* monoclinic AgSe3SrY in C2/m, Se_i[0] center, supercell size: 36 atoms, reference: pure elements: WC (remark: doubtful: it includes the strain energy of another functional's geometry) ΔEf 0.18 eV
* rhombohedral Ti2W3(0001) slab in R-3m, 9.1-Å-thick slab: PBEsol+DMFT computed Eg 0.00 eV
* orthorhombic BaMg5Pt2(0 1 0) slab in Immm, 12.2-Å-thick slab: HSE06 near-Fermi-level density of states (DOS, window half-width ≈ 0.2 eV) 0.474 states/eV per atom
* rhombohedral C2SiTa in R3m: SOGGA near-Fermi-level density of states (DOS, window half-width ≈ 0.4 eV) 0.310 states/eV per atom
* tetragonal Al2LaSc in P4/mmm, Zn_Al center, 12.5% Zn-doped: r2SCAN near-Fermi-level density of states (DOS, window half-width ≈ 0.4 eV) 0.567 states/eV per atom
* tetragonal Al2Mg6Sr in P4/mmm, Y_Sr center, on 1 of 4 sublattice sites: r2SCAN substitution energy -0.03 eV
* monoclinic Hf2S5Se3Ti2 in Pm, Cl_Se center (site 1 of 3), on 1 of 6 sublattice sites: rVV10 near-Fermi-level density of states (DOS, window half-width ≈ 0.4 eV) 0.413 states/eV per atom
* rhombohedral Ni3Sc2Sn2 in R3m, V_Ni[0] center (11-fold site), 28 atoms per supercell: r2SCAN near-Fermi-level density of states (DOS, window half-width ≈ 0.4 eV) 0.623 states/eV per atom
* orthorhombic CuFePt(1 1 0) slab in Imm2, 8.6-Å-thick slab: LDA (VWN) computed Eg 0.00 eV
* monoclinic Ge2Hf2Ni(0 1 0) slab in C2/m, 5.9-Å-thick slab: LDA near-Fermi-level density of states (DOS, window half-width ≈ 0.2 eV) 0.840 states/eV per atom
* RuIr in I41/amd, (110) surface, 5.4 Å film: PBEsol computed Eg 0.00 eV
* MnNiN2 in I-42d, (110) surface, 6.0 Å film: PBEsol near-Fermi-level density of states (DOS, window half-width ≈ 0.2 eV) 0.580 states/eV per atom
* tetragonal AlGe2Pt7(1 0 0) slab in I4/mmm, 4.0-Å-thick slab: r2SCAN WF 5.06 eV
* Ba2La2CoTe2O12 in R-3: HSE06 atomic volume 13.8 Å³/atom
* La5Pb3S in P63/mcm, Bi substituting for Pb, 1 in 12: PET-OMat-S (machine-learned potential) substitution energy -0.68 eV
* hexagonal KLiO4S, P_O center (2-fold site), on 1 of 24 sublattice sites: SevenNet-0 (machine-learned potential) substitution energy 4.83 eV